According to r2SCAN+rVV10//rev-vdW-DF2, c-[CCH2CH2CH(O)CHCH2CH2CH]* + O* → c-[CCH(O)CH2CH2CCHCH2CH2]* + OH* on Rh(111) (remark: the same calculation in rev-vdW-DF2 missed its lab check; the slab's lower magnetic state isn't used) has an activation energy relative to the separately adsorbed reactants of 1.21 eV.

At the binary-encounter-Bethe (BEB) theory on Hartree-Fock orbitals with an ωB97M-V threshold level, gaseous Al(Me-amd) (name: (N,N'-dimethylacetamidinato)aluminium) (remark: not checked against measurements) shows a total electron ionization (EI) cross-section maximum of 17.3 Å² and a position of the maximum in the electron ionisation cross-section of 69 eV.

At the detailed balance with unit sticking on optB88-vdW//rev-vdW-DF2 level, MoO2Br2 on Si-terminated h-MoSi2(10-11) (remark: the same calculation in rev-vdW-DF2 missed its lab check on binding energies) shows a log10 of the rate constant for desorption in s⁻¹ at 200 °C of -17.2, a log10 of the rate constant for desorption in s⁻¹ at 300 °C of -11.0 and a log10 of the rate constant for desorption in s⁻¹ at 400 °C of -6.7.

At the LAK on r2SCAN geometries level, an O atom (bonded to 1 In, 2 Ga and 1 Zn; 3.28 Å from the defect) at an O vacancy (charge 0; the missing O was bonded to 1 In, 1 Ga and 1 Zn; nearest metals Ga at 1.8 Å, In at 2.1 Å, Zn at 2.4 Å, Ga at 2.8 Å and Ga at 3.2 Å) in InGaZnO4 (amorphous) (remark: such values missed their lab check; a learned potential made the glass; it may ionize in a larger cell; the sign means little, as η is near 1) shows a ¹⁷O QCC (C_Q) of -1.35 MHz.

According to r2SCAN+rVV10//rev-vdW-DF2, CH3C(CH)O* dissociation into CH3CO* and CH* on Ir(111) (remark: the same calculation in rev-vdW-DF2 missed its lab check) has an intrinsic activation energy of the surface step, from the adsorbed reactant of 0.60 eV.

At the r2SCAN level, an O vacancy near the interface of SiO2 deposited on the polar faces of GaN (2.5 Å deep in a-SiO2 on Ga-face GaN (0001), interface 1, 2 Si neighbours) (remark: one site in one model; shallow levels aren't counted; a lower state of another sort isn't counted; the defect moves or rebonds away from this site; a charge may be bound only by the small cell) shows a stable charge state q at EF = EV (GaN) of 2 e and a stable charge state for the Fermi level at the GaN conduction band minimum of 0.00 e.

According to G₀W₀@r2SCAN + r2SCAN relaxation energies, Ta on Dy's site in Dy2O3 [Ia-3] (on the 24d site with 6 O neighbours at a mean 2.28 Å) (remark: spin-orbit coupling matters here, and is left out; less sure for a partly filled d or f shell; the host's gap may be too narrow; not converged with the cell's size; not checked against measurements) has a (0/-) CTL above the VBM of 5.41 eV.

At the HSE06 on r2SCAN geometries level, Te-substituted 4H-SiC (P63mc, 2.78% of Si atoms replaced, dopant density 1.3×10²¹ cm⁻³) (neutral dopant in a periodic supercell, quasi-cubic site with 4 C neighbors, undoped r2SCAN lattice parameters, Cs site symmetry, without SOC) (remark: not checked against measurements; another form is close in energy, and other methods may prefer it) shows a theoretical gap between occupied and unoccupied bands of the doped supercell at the sampled k-points of 0.872 eV.

According to HSE06 + Boltzmann transport with a constant mean free path, A15 Nb3Bi (geometry optimized at the r²SCAN level) (remark: not checked against measurements) has a transverse Lorentz-force magnetoresistance Δρ/ρ (mean over three axes, B × MFP = 100 T nm) of 7.9 %, a transverse Lorentz-force magnetoresistance Δρ/ρ (mean over three axes, B × MFP = 1000 T nm) of 140 %, an orbital LMR at B × MFP = 100 T nm (mean of three axes) of 3.1 % and an orbital LMR at B × MFP = 1000 T nm (mean of three axes) of 31 %.

According to ωB97M-V/C-PCM//B3LYP-D4, the aqueous cleavage of the Si-H bond of Si(OSiH3)3-H (a cluster model of silicon's native oxide) by water (helped by H3PO4) (associative pathway, 3 additional explicit waters, etchant concentration 1 mol/L) (remark: this method missed its lab check; in ωB97M-V/SMD it lies below a neighboring minimum, so is no barrier from that side) has a relative Gibbs energy of TS1 (Si-O formation, 25 °C, separated reactants taken as zero) of 70.7 kJ mol⁻¹.

At the r2SCAN on HSE06 geometries level, Pt on Si's site next to interstitial H in diamond cubic Si [Fd-3m] (charge 0, spin 1/2, about Cs symmetry, nucleus: Si with 4 Si at 2.33 to 2.36 Å, 3.91 Å from the atom with the most spin, mean of 2 alike) shows a spin-up minus spin-down electron count in the atom's Voronoi cell of 0.035 electrons.

According to PBEsol (partly with r2SCAN force constants) + T-matrix and Boltzmann transport, the point defect As(N) in α-gallium nitride (direction-averaged value for charge-neutral defects) (remark: the same calculation in r2SCAN missed its lab check) has a threshold defect concentration (10% decrease in lattice thermal conductivity κ_lat, 300 K) of 6.8e+18 cm⁻³ and a threshold defect concentration (50% decrease in lattice thermal conductivity κ_lat, 300 K) of 1.1e+20 cm⁻³.

According to LAK on r2SCAN geometries, a Zn atom (bonded to 4 O at 1.95 to 1.99 Å) in amorphous 2:1:2 indium-gallium-zinc oxide (no defects, quench #2) (remark: such values missed their lab check; a learned potential made the glass) has a QCC C_Q for Zn-67 of 14.8 MHz.

According to r2SCAN, Ta [Im-3m] (under a constant hydrostatic tension of 2 GPa, in tension along [100], other stresses relaxed, stress and strain counted from the hydrostatic state) has a strain perpendicular to both the pulling direction and [010] at 1% axial extension of -0.4 %, a strain perpendicular to both the pulling direction and [010] at 2.5% axial extension of -0.9 %, a strain perpendicular to both the pulling direction and [010] at 5% axial extension of -1.8 %, a strain perpendicular to both the pulling direction and [010] at 7.5% axial extension of -2.6 %, a strain perpendicular to both the pulling direction and [010] at 10% axial extension of -3.4 % and a strain perpendicular to both the pulling direction and [010] at 12.5% axial extension of -4.2 %.

At the r2SCAN level, tungsten [Im-3m] (under uniaxial compression along [111], all other stress components relaxed) shows a transverse strain along [1-10] at 12% compressive strain of 3.5 %, a transverse strain along [1-10] at 14% compressive strain of 4.1 % and a transverse strain along [1-10] at 16% compressive strain of 4.8 %.

According to transition-state theory on ωB97M-V//r2SCAN+rVV10, the reaction O-[C6H11]* + Ru(EtCp)2 → O-Ru(EtCp)* + [C6H11]EtCp (Ru(EtCp)2 = bis(ethylcyclopentadienyl)ruthenium) at a full inhibitor layer of 3-hexyne (bound by hexyne + H* → C6H11*; 2.5 per nm²) on amorphous HfO2 surface with an OH density of 6.7 nm⁻² (A = 1.19 nm², P = 10 Pa) (remark: not checked against measurements; an unconfirmed saddle; one patch of a glass that a learned potential made; with estimated vibrations) has a log10 k_fwd (k_fwd in s⁻¹, adsorbed reactant) at 250 °C of -25.3.